First-principles data

| Formula | Case | Functional | Remark | Result |
|---|---|---|---|---|
| parallel bilayer of H-MoTe2 midway between AbA BcB and AbA CaC stacking | stacking read from the bottom up, capitals denote anions, perpendicular displacement field D/ε0, positive from bottom to top, ions clamped | r²SCAN+rVV10 | not checked against measurements | energy difference ΔE with respect to the AbA BcB stacking order at 2 V/nm 17.75 meV per unit cell |
| wurtzite-structure GaN with 8.33% of its cation sites occupied by Lu | (0001) film, 0% epitaxial strain, one Ga<sub>44</sub>Lu<sub>4</sub>N<sub>48</sub> SQS supercell, single-domain state | DFT (r2SCAN) | the same calculation in r2SCAN+rVV10 missed its lab check | d<sub>33</sub>,eff of a clamped film along the film normal 2.85 pm/V |
| Mg at the Σ11 (332) symmetric tilt grain boundary about [1-10] in bcc Mo | areal solute density 1/0.93 nm⁻² | DFT (r2SCAN) | this method missed its lab check | segregation energy at the preferred site with respect to the substitutional position in bulk Mo (negative = exothermic) -0.31 eV |
| the intermediate in the aqueous cleavage of the Ti-N bond of Ti(OH)3-NHTi(OH)3 (a cluster model of the oxidised surface of a nitride of Ti) by HBr | 3 further explicit waters, etchant at 1 mol/L, its parts already together, a path on which the metal first binds the new group; at this point: with the bond whole and a new group other than water on the metal | B3LYP-D4/C-PCM | - | length of the Ti–N bond to the leaving group 2.152 Å; new Ti–Br bond length 2.579 Å; angle θ between the newly formed bond and the bond to the leaving group (LG) 146 degrees |
| gas-phase dissociative ionization e⁻ + AlBr3(PMe3) → AlBr2(PMe3)⁺ + Br + 2 e⁻ | - | PBE0-D3(BJ)//ωB97X-D3(BJ) | not checked against measurements | thermochemical reaction threshold ΔE(0 K) 10.13 eV |
| Cu segregated at the Σ7 (321)[-111] symmetric tilt grain boundary in fcc Ir | areal solute density 1/0.83 nm⁻² | RPBE | only its sign in r2SCAN was checked against measurements | free-surface minus interface segregation energy per solute atom (Rice-Wang, negative = embrittling), with the most stable site on either fracture surface -1.04 eV |
| Si(SiH<sub>3</sub>)<sub>2</sub>(OH)-GeH<sub>3</sub>(aq) | starting structure, before any attack on the bond at the dash | B3LYP-D4/C-PCM | - | length of the Si–Ge bond to the leaving group 2.400 Å |
| amorphous Si3N4 with 4.3 NH2 and 4.3 NH per nm² | bis(ethylcyclopentadienyl)ruthenium adsorbed on a full inhibitor layer of dichlorodimethylsilane (bound by SiMe2Cl2 + H* → SiC2H6Cl* + HCl; 2.6 per nm²), 1.16 nm² cell | HSE06-D3(BJ)//r²SCAN+rVV10 | not checked against measurements; one patch of a glass that a learned potential made; the slab has a lower form | adsorption energy for molecular (undissociated) adsorption, negative if favourable -0.89 eV |
| clean GaN(0001) with N adatoms | reaction 2 N (adatoms) → N2(g) (desorption of a group V dimer) at two adatoms in neighbouring hollows (bare N and bare N), not counting the cost of moving one adatom there from the 2×2 pattern, 1.05 nm² cell | transition-state theory on rev-vdW-DF2//r²SCAN+rVV10 | not checked against measurements; a spin crossing wasn't calculated; its electronic state is in doubt | log10(k/s⁻¹) at 700 °C 1.9; log10(k/s⁻¹) at 900 °C 3.9; log10(k/s⁻¹) at 1100 °C 5.4 |
| electron-impact fragmentation of SiCl<sub>3</sub>(NH<sub>3</sub>) gas into the cation SiCl<sub>2</sub>(NH<sub>3</sub>)⁺ and the atomic anion Cl⁻ | - | B2GP-PLYP-D3(BJ)//ωB97X-D3(BJ) | not checked against measurements | thermochemical reaction threshold ΔE(0 K) 6.44 eV |
| the gas-phase dissociative electron attachment e⁻ + AlH2(vinyl) → AlH(vinyl)⁻ + H | - | PBE0-D3(BJ)//ωB97X-D3(BJ) | not checked against measurements | thermochemical reaction threshold ΔE(0 K) 2.43 eV |
| the reaction 4 Ir(acac)3(g) + 5 SiHCl3(g) + 23 H2(g) → Ir4Si5(s) + 12 CH3CHCH2(g) + 12 CH2CO(g) + 15 HCl(g) + 12 H2O(g) | acac: acetylacetonate | RPBE//rev-vdW-DF2 | this method missed its lab check, putting depositions too far uphill | electronic energy change of the reaction, ΔE 7.84 eV; Gibbs free energy of reaction at 200 °C and 1 bar partial pressure of each gas -9.76 eV; Gibbs free energy of reaction at 300 °C and 1 bar partial pressure of each gas -13.59 eV; Gibbs free energy of reaction at 400 °C and 1 bar partial pressure of each gas -17.32 eV |
| S substituting for Sc at the Σ11 (113)[1-10] symmetric tilt grain boundary in L12 Al3Sc | boundary loaded with 0.9 solute atoms per nm² | PBEsol + Landauer transport | the same calculation in r2SCAN missed its lab check on pure metals' clean boundaries; may not be converged | change in specific resistance relative to the clean grain boundary 0.090 fΩ m²; specific resistance 1.80 fΩ m²; mean electron reflectivity 50.8 %; areal Landauer conductance 0.2824 ×10¹⁵ S/m² |
| TiN(100) (bare) versus OH-terminated a-Al<sub>2</sub>O<sub>3</sub> at 7.2 per nm² | initial uptake of bis(ethylbenzene)molybdenum after the inhibitor pyridine (100 Pa; a layer with a one-molecule gap in each cell wherever it stays), p<sub>precursor</sub> = 10 Pa | transition-state theory on r²SCAN+rVV10 (no better than guessing on published processes) | this method missed its lab check on sticking probabilities; first steps on ideal surfaces, not a film's selectivity; one patch of a glass that a learned potential made; the slab has a lower form; this approach missed its lab check on selectivity; uptake on Al2O3 may be too low; uptake on TiN(100) is rough | log₁₀ of the uptake-rate ratio of TiN(100) to Al<sub>2</sub>O<sub>3</sub> at 150 °C -12.5 |
| H interstitial near the Al<sub>2</sub>O<sub>3</sub>–Si(001) interface | 1.5 Å into the amorphous Al2O3 from interface 2, the lower (001) face of Si against Al2O3, bonded to 1 O at charge +1, bonded to 1 Si at charge -1, Fermi level at the VBM of Si, against H2 molecules | DFT (r2SCAN) | one site in one model; not checked against measurements | formation energy for a defect charge of +1 -0.28 eV |
| ligand redistribution SiCl<sub>4</sub>(g) + Si<sub>2</sub>H<sub>6</sub>(g) → SiHCl<sub>3</sub>(g) + SiH<sub>3</sub>SiH<sub>2</sub>Cl(g) | - | PBE0-D3(BJ)//ωB97X-D3(BJ) | not checked against measurements | enthalpy barrier at 298 K with respect to the free reactants on the singlet potential energy surface 162.9 kJ/mol |
| extra zinc atom in amorphous hydrogenated silicon carbide (a-SiC:H) with H content of 42% | q = 0, average of the lowest-energy sites of the cells | DFT (r2SCAN) | this method missed its lab check; the glass is a bond-switching model | nearest-neighbor distance of Zn 1.65 Å |
| non-crystalline InGaZnO<sub>4</sub> | O atom (bonded to 2 Ga and 1 Zn at 1.86 to 2.01 Å), non-defective cell, melt-quench realization 8 | r²SCAN with semicore states | such values missed their lab check; a learned potential made the glass | electric quadrupole coupling constant C_Q of the O-17 nucleus 4.07 MHz |
| single W-for-S substitution in a freestanding 2H-WS<sub>2</sub> monolayer strained in plane to ε<sub>xx</sub> = ε<sub>yy</sub> = +4% | - | r²SCAN+rVV10+SOC | such values missed their lab check | (0/+1) defect level above the top of the valence band -0.09 eV; (0/+1) defect level below the bottom of the conduction band 1.08 eV; CTL (+1/0) w.r.t. vacuum -5.76 eV; (-1/0) defect level above the top of the valence band 1.05 eV; (-1/0) defect level below the bottom of the conduction band -0.06 eV; CTL (0/-1) w.r.t. vacuum -4.62 eV |
| a free-standing (111) film of 5 cation layers cut from polar orthorhombic (Pca21) HfO2 | polar axis c, at -1.5% biaxial strain, with 1 × (OH⁻ added on the positive face and H⁺ added on the negative face) per 44 Å² cell | r²SCAN+rVV10 | not checked against measurements | average bond length d<sub>avg</sub> in cation layer 1 counted from the face on the positive side of the polarization 2.125 Å; average bond length d<sub>avg</sub> in cation layer 2 counted from the face on the positive side of the polarization 2.120 Å; average bond length d<sub>avg</sub> in cation layer 3 counted from the face on the positive side of the polarization 2.120 Å; average bond length d<sub>avg</sub> in cation layer 4 counted from the face on the positive side of the polarization 2.120 Å; average bond length d<sub>avg</sub> in cation layer 5 counted from the face on the positive side of the polarization 2.099 Å |
| orthorhombic HfO2(100) on amorphous SiO2 | O atom (bonded to 2 Si at 1.58 to 1.82 Å with an angle of 89°; 2.4 Å from the defect's centre; 2.3 Å into the amorphous SiO2 from the interface) at interstitial O (charge -2; 4.1 Å into the amorphous SiO2 from the interface) in a stack | PBEsol ΔSCF on HSE06 geometries | atoms' shifts narrowly missed their lab check; one small model of the interface; atoms move off their sites; includes this model's interface dipole; not converged with the cell's size | core-level O 1s binding-energy shift (relative to the mean line inside the orthorhombic HfO2 without the defect) -1.13 eV; initial-state part of the O 1s shift (relative to the mean line inside the orthorhombic HfO2 without the defect) -2.30 eV |
| α-AlF<sub>3</sub> (01-12) surface with one additional AlF<sub>3</sub> unit on it | ligand transfer F* + SiBr4 → Br* + SiFBr3, which hands Br to the added Al atom (originally bonded to 5 F), cell area 1.92 nm² | r²SCAN+rVV10 | not checked against measurements | E<sub>ads</sub> before reaction (negative = bound) -0.72 eV; ΔE<sub>rxn</sub> (separated reactants → adsorbed products, before desorption) -0.45 eV; net reaction energy including product desorption, relative to the separated reactants, for the lowest-energy surface form found -0.19 eV |
| Ta-doped 2H-MoS<sub>2</sub> (P63/mmc) with 4.17% of Mo sites substituted (7.7×10²⁰ cm⁻³) | layered bulk crystal, periodically repeated neutral dopants, lattice parameters fixed at the undoped r2SCAN+rVV10 values | r²SCAN on r²SCAN+rVV10 geometries | not checked against measurements | spin-orbit correction to the Fermi level's depth below the valence band maximum of the undoped host with rigid bands at the same hole density 0.000 eV |
| gaseous TiCpH2⁺ | triplet, rearranged, cation of: (cyclopentadienyl)dihydridotitanium | ωB97X-D3(BJ) | - | smallest Ti–C separation 2.267 Å; smallest Ti–H separation 2.106 Å |